Compound; Symmetry; Theory; Electronic mean free path ℓ at T = 300 K calculated with r²SCAN [nm]
BaSn5; P6/mmm; phonons alone in r2SCAN, at 300 K; 2.9
LiMgIn2; P4/mmm; phonons alone in r2SCAN, at 300 K; 15.4
tetragonal SrPd2As2 (strontium palladium arsenide); I4/mmm, #139; phonons alone in r2SCAN, at 300 K; 5.4
YScTe2; P-3m1; phonons alone in r2SCAN, at 300 K; 4.9
Cu5Al; P-62m; phonons alone in r2SCAN, at 300 K; 24.3
cubic Ti-Cu-Zn compound TiCu2Zn; Fm-3m, #225; phonons alone in r2SCAN, at 300 K; 8.5
cubic La4PSe3; Pm-3m, #221; phonons alone in r2SCAN, at 300 K; 8.2
MgNi2Si2; I4/mmm; phonons alone in r2SCAN, at 300 K; 7.5
orthorhombic Ca-Pt-Be compound Ca2Pt2Be; Immm, #71; phonons alone in r2SCAN, at 300 K; 13.6
BaPdSb; P63/mmc; phonons alone in r2SCAN, at 300 K; 7.5
trigonal K5Li5Sb2 (potassium lithium antimonide); P3m1, #156; phonons alone in r2SCAN, at 300 K; 31.7
YNi3Be2; P6/mmm; phonons alone in r2SCAN, at 300 K; 10.1
hexagonal CeCoSi (cerium cobalt silicide); P-62m, #189; phonons alone in r2SCAN, at 300 K; 4.1
tetragonal CeOsPN; P4/nmm, #129; phonons alone in r2SCAN, at 300 K; 9.7
CaPd2B2C; I4/mmm; phonons alone in r2SCAN, at 300 K; 9.9
orthorhombic Au-Cd compound Au2Cd; Immm, #71; phonons alone in r2SCAN, at 300 K; 12.8
hexagonal V2ZnC (vanadium zinc carbide); P63/mmc, #194; phonons alone in r2SCAN, at 300 K; 5.7
tetragonal Ni-Zn compound Ni3Zn5; P4/mmm, #123; phonons alone in r2SCAN, at 300 K; 15.4
CaNi2As2; I4/mmm; phonons alone in r2SCAN, at 300 K; 5.3
tetragonal NbSiAs; P4/nmm, #129; phonons alone in r2SCAN, at 300 K; 13.3
orthorhombic Cs-Hg compound CsHg2; Imma, #74; phonons alone in r2SCAN, at 300 K; 4.2
orthorhombic La-Al-Sn compound LaAlSn2; Cmcm, #63; phonons alone in r2SCAN, at 300 K; 4.3
tetragonal Lu2PtN2 (lutetium platinum nitride); I4/mmm, #139; phonons alone in r2SCAN, at 300 K; 31.8
La3GaN; R-3c; phonons alone in r2SCAN, at 300 K; 3.8
tetragonal BaPtGe3 (barium platinum germanide); I4mm, #107; phonons alone in r2SCAN, at 300 K; 9.2
ScVGeH; I4/mmm; phonons alone in r2SCAN, at 300 K; 8.2
L12 NbZn3; Pm-3m, #221; phonons alone in r2SCAN, at 300 K; 13.8
tetragonal KRh2B2 (potassium rhodium boride); I4/mmm, #139; phonons alone in r2SCAN, at 300 K; 11.1
La2PSe; R-3m; phonons alone in r2SCAN, at 300 K; 9.9
Mg2Rh3Al2; I4/mmm; phonons alone in r2SCAN, at 300 K; 74.0
ThSb2; I4/mmm; phonons alone in r2SCAN, at 300 K; 10.5
LiCu4In; F-43m; phonons alone in r2SCAN, at 300 K; 10.8